Calculated properties

Crystal	Symmetry	Method	Average vacancy-set energy [eV]
Hf2NbCo3	R-3m	r2SCAN	2.08
Mn3FeCo4	P4/mmm	r2SCAN	2.28
TiVAl2	I4/mmm	r2SCAN	2.00
CaYPt2Sb2	P-4m2	r2SCAN	1.41
Sc2HfFe5Co	R-3m	r2SCAN	2.86
TiV2Tc2	P4/mmm	r2SCAN	2.95
ScTaGe	P4/nmm	r2SCAN	2.47
ordered ZrCuGe0.5Si0.5	I4mm	r2SCAN	2.41